formula  system  functional  remark  result
WF6 on the (0001) face of β-Si3N4 with surface densities of 6.0 nm⁻² Cl and 6.0 nm⁻² NH  molecularly adsorbed at 0.67 per nm²  r2SCAN+rVV10  not checked against measurements; at best metastable, as a reacted form is lower in r2SCAN+rVV10  E_ads (negative for stable adsorption) -0.24 eV
interstitial hydrogen in amorphous indium tin oxide (In:Sn = 5:1)  E_F − E_CBM = 0, Δμ = 0 with respect to ½H2  hybrid DFT (HSE06)  a learned potential made the glass; the activation energy is too high, to judge by measurements on In-Ga-Zn oxides  standard deviation among samples of the sum E_f(most stable site) + long-range E_m, charge +1 0.07 eV
W_Si defect 0.5 Å beneath the Si/Ti-terminated (131) surface of C54 TiSi2  lattice parameters a < b < c  rev-vdW-DF2  -  vertical offset of W above the highest atoms of the clean substrate -0.54 angstrom; W displacement from the ideal lattice site 0.34 angstrom; shortest d(W–Si) 2.47 angstrom; shortest d(W–Ti) 2.57 angstrom; Bader charge on W -0.16 e; maximum atomic displacement d_max in the host 0.25 angstrom
formation of RhH(Me-amd)(OH)(CO)2 from Rh(Me-amd)(CO)2 and H2O by gas-phase oxidative addition  Me-amd: N,N'-dimethylacetamidinate  ωB97M-V//ωB97X-D3(BJ)  this method missed its lab check on activation energies  enthalpy of activation at 298 K (singlet pathway, from separated reactants) 176.7 kJ mol⁻¹
indium monophosphide  Se–vacancy complex (Se_{P}–V_{P}), charge +1, spin 1/2, about C1 symmetry, nucleus: In with 3 P at 2.55 to 2.60 Å and 1 In at 3.14 Å, with the most spin  DD-PBE0 on HSE06 geometries  this charge is never the stable one; the isotropic part lacks core polarization  ¹¹⁵In isotropic hyperfine constant 1451 MHz; axial component of the ¹¹⁵In hyperfine tensor, (A∥ − a_iso)/2 67.9 MHz
reaction HI* → H* + I* on Ru/Si-terminated CsCl-type RuSi(110) precovered with 5.1 I per nm²  A = 0.97 nm²  harmonic transition-state theory on rev-vdW-DF2  this method missed its lab check on clean surfaces' barriers; any barrier to entering the layer is left out  log10 of the reactive sticking probability at 300 °C, assuming no blocking by the layer -0.2
α-cristobalite SiO2(101) with 4.9 single silanols per nm²  band of the antisymmetric C-H stretch of CH3 bonded to N (mixed with the symmetric C-H stretch of CH3 bonded to C; 2 modes per cell) at the reacting site before the step O-Hf(NEtMe)(OH)2* + H2O → O-Hf(OH)3* + HNEtMe (earlier: Hf(NEtMe)4 binds at O-H and loses NEtMe as HNEtMe, then H2O replaces the grafted group's NEtMe with OH, releasing HNEtMe (twice)), 1.6 nm² cell  rev-vdW-DF2  -  average length of the bonds undergoing the stretching vibration 1.106 angstrom
amorphous indium gallium zinc oxide with an atomic ratio of In:Ga:Zn = 1:4:1  O atom (bonded to 1 In, 1 Ga and 2 Zn; 3.80 Å from the defect) at an O vacancy (charge 0; the missing O was bonded to 3 Ga; nearest metals Ga at 2.2 Å, Ga at 2.3 Å, Ga at 2.3 Å, Zn at 2.8 Å and Ga at 3.1 Å)  HSE06 on r2SCAN geometries  such values missed their lab check; a learned potential made the glass; includes a lasting rearrangement of the glass  ¹⁷O C_Q -3.29 MHz
Mo(110)-(2×1) with 0.5 ML of O in threefold hollow sites  Si atom (in C8H21N2Si; bonded to H and 2 N, and to O of the surface) of reacted SiH2(NHtBu)2 (split into C8H21N2Si (on O) and H (on Mo)), coverage = 0.55/nm2  r2SCAN on r2SCAN+rVV10 geometries  other products may be lower  ground-state Bader charge of Si 2.99 e; Bader charge of Si with the core hole (hole charge included) 2.77 e; Bader electron gain ΔN of the adsorbate in response to core ionization (overestimates the transferred charge) 0.43
formation of the CO⁺/Co(CF3)(CO)2⁻ ion pair in electron collisions with free Co(CF3)(CO)3 molecules  -  PBE0-D3(BJ)//ωB97X-D3(BJ)  not checked against measurements; the double hybrid and the other functionals disagree; a ground state's spin is unsure  0 K thermochemical limit for the reaction 13.10 eV
hydroxylated wurtzite ZnO(0001), with 5.6 bridging OH per nm²  reaction O-InMe(dmp)* + H2O → O-In(OH)(dmp)* + CH4 (co-reactant's ligand exchange; following O-H* + InMe2(dmp) → O-InMe(dmp)* + CH4; the grafted In is bonded to one O and one OH of the surface; dmp = 3-dimethylaminopropyl), 1.08 nm² cell  transition-state theory on HSE06-D3(BJ)//r2SCAN+rVV10  r2SCAN+rVV10 missed its lab check on barriers; a higher saddle may lie on the way; other bonds change too; the polar slab has an unscreened field; the reference surface relaxed to a lower form  log10 of the surface reaction rate constant in s⁻¹, starting from the adsorbed state, at 400 °C 2.3
gallium mononitride  F–Mn complex (F_{N}–Mn_{Ga}), charge +2, spin 2, about Cs symmetry, nucleus: N with 1 Mn at 1.92 Å and 3 Ga at 1.97 to 1.98 Å, 1.92 Å from the atom with the most spin  hybrid DFT (HSE06)  -  integrated p spin density inside the atomic PAW sphere -0.072 electrons